Simulation summary

DFT-PBEsol predicts that orthorhombic AuCdSn8 (#21) has a cell length a of 6.612 Å, a lattice parameter b of 11.79 Å, a c-axis length of 6.590 Å, a calculated density of 8.141 g/cm3 and a mean nearest-neighbor separation of 2.879 Å.
LAK predicts that InAl2P2As (P3m1) has an E_form of -0.6 eV per atom.
DFT (LDA) predicts that monoclinic Ga4Te2SeS (#8) has a mh* (harmonic average over directions) of 0.192 mₑ.
rigid-ion Morse (force field) gives monoclinic SnSiO4 (#3) (-1% biaxial strain in the (001) plane) a volume per atom of 16 Å3/atom.